Computed values

GGA-PBEsol gives the (10-10) face of FeCo3Pd2 [P-3m1] (9.1 Å thick layer) a density of states N(E) averaged over approximately E_F ± 0.2 eV of 1.080 states/eV per atom, a spin polarization near E_F of -67.75 % and a maximum local spin moment of 2.714 μ_B.

GGA-PBEsol gives an Ag_Au center (site 1 of 3) in Ca3Au4 [R-3] (1/16 substitution) a density of states N(E) averaged over approximately E_F ± 0.4 eV of 0.433 states/eV per atom.

DFT-LDA predicts that a Re_Si center in fluorite-type cobalt disilicide [Fm-3m] (1/16 substitution) (remark: doubtful: it includes the strain energy of another functional's geometry) has an energy of substitution of 0.93 eV.

MVS predicts that ZrPdIn2 [P4/mmm] has a density of states N(E) averaged over approximately E_F ± 0.2 eV of 0.382 states/eV per atom and a mean magnitude of the group velocity on the Fermi surface of 6.074 10⁵ m/s.

GGA-PBEsol gives a neutral N vacancy (site 1 of 4) in GaAl7N4P4 [Cm] (48-atom cell) (remark: doubtful: the moment doesn't fit the electron count, so bands are partly filled on this k-mesh) a calculated energy gap between occupied and unoccupied states of 0.000 eV.

r²SCAN predicts that MoPt12In3 [P4/mmm] has a density of states N(E) averaged over approximately E_F ± 0.4 eV of 0.586 states/eV per atom.

GGA-PBEsol predicts that K2PtI4 [P4/mmm] has a K_0 of 10 GPa.

SOGGA predicts that a Ta_Cr center (14-fold site) in A15 chromium (1/32 substitution) (remark: doubtful: it includes the strain energy of another functional's geometry) has an energy of substitution of 0.61 eV.

MS-PBEl gives Zr substituting for Ca in BaCaAu2 [P4/mmm] (1 in 8) a density of states N(E) averaged over approximately E_F ± 0.4 eV of 0.678 states/eV per atom.

PBEsol+DMFT gives ScNiAlO4 [Imma] (remark: not the ground state) a maximum PM-phase persistent d-shell moment of 1.871 μ_B and a maximum equal-time d-shell moment of 1.911 μ_B.

GGA-PBEsol predicts that CrPt5P [P4/mmm] has a length of lattice vector a of 3.891 Å and a unit cell dimension c of 6.835 Å.

HISS gives BaPt4In6 [P-6m2] a density of states N(E) averaged over approximately E_F ± 0.4 eV of 0.264 states/eV per atom.

HSE predicts that a Cd_Ag center (next to 6 Ag and 6 Pd) in Pd4Ag5 [I4/mmm] (1/15 substitution) (remark: doubtful) has a density of states N(E) averaged over approximately E_F ± 0.4 eV of 0.227 states/eV per atom.

r²SCAN gives the (100) surface of BPSe4 [I-4] (5.6 Å film) an electron affinity of 4.27 eV.

r²SCAN predicts that the (100) surface of Rb2PdH2 [I4/mmm] (10.6 Å film) has a slab thickness between the outermost nuclei of 8.553 Å and a smallest interatomic separation of 1.681 Å.

GGA-PBEsol predicts that Zn3Al3AsP2S3 [Cm] has a K_0 of 78 GPa.

vdW-DF2 gives the (100) face of K2CdSnS4 [I-4] (14.5 Å thick layer) an ionization potential of 6.00 eV.

r²SCAN+D4 gives the (100) face of MgZn2Te3 [I-4m2] (8.7 Å thick layer) an ionization potential of 5.65 eV.

HSE gives diplatinum silicide [P31m] a density of states N(E) averaged over approximately E_F ± 0.4 eV of 0.159 states/eV per atom.

PET-OMAD-S (machine-learned potential) gives YLu2Au5 [Amm2] a K_0 of 102 GPa.

rVV10 predicts that Cl substituting for Se (site 2 of 4) in TaWSe2Te2 [P3m1] (1 in 12) has a density of states N(E) averaged over approximately E_F ± 0.4 eV of 0.434 states/eV per atom.

r²SCAN+rVV10 gives 6H-Ba3CaRu2O9 (remark: not the ground state; doubtful: it includes the strain energy of another functional's geometry) a formation energy of -2.42 eV/atom.

HSE gives Cs2CaICl3 [Immm] a calculated density of 3.046 g/cm³, an average nearest-neighbor distance of 2.968 Å, a length of lattice vector a of 5.463 Å, a lattice parameter b of 6.135 Å, a unit cell dimension c of 17.54 Å and an average nearest-neighbor distance for iodine atoms of 3.067 Å.

HSE gives HfCo4Ag [F-43m] a density of states N(E) averaged over approximately E_F ± 0.4 eV of 0.387 states/eV per atom, a spin polarization near E_F of -3.22 % and a maximum local spin moment of 1.999 μ_B.